| Formula | Space group | System | Functional | Result |
|---|---|---|---|---|
| ZrHfN2O | I4mm | neutral vacancy on the Zr sublattice, 25-atom cell | DD-r2SCANH | theoretical widest gap near the Fermi level 1.417 eV; theoretical gap between filled and empty levels 1.123 eV; net spin moment of the cell 4 μB; largest spin moment on one atom 0.695 μB |
| intermetallic Hf3Fe2Ni | P4/mmm | neutral vacancy on the Ni sublattice, 24-atom cell | HSE12 | density of states within about 0.4 eV of the Fermi level 0.370 states/eV per atom |